First-principles data

| Crystal | System | Functional | Remark | Ge 3d5/2 binding energy (referenced to the vacuum level of the adsorbate-free surface, calibrated to one measured line) [eV] | Ge 3d5/2 CLS relative to the substrate component [eV] |
|---|---|---|---|---|---|
| clean (100) surface of germanium with p(2×2) ordering of buckled dimers | surface Ge atom (bonded to H and 3 Ge; 0.7 Å below the adsorbate-free surface's top heavy atom) beside intact adsorbed SiH3(NiPr2), coverage = 0.78/nm2 | HSE06 ΔSCF on r²SCAN+rVV10 geometries | its lab check passed, but had no case like this; a 3p hole stands in for the 3d one | 34.24 | 0.42 |